According to SevenNet-l3i5 (machine-learned potential), CdZn₃S₃O (space group Amm2, No. 38) has a Hill shear modulus of 16.64 GPa, a VRH Young's modulus of 45.80 GPa, a highest Γ-point phonon frequency of the simulation cell of 372.2 1/cm and a mixing enthalpy with respect to Amm2 CdZn₃O₄ and Amm2 CdZn₃S₄ of 96.60 meV atom⁻¹.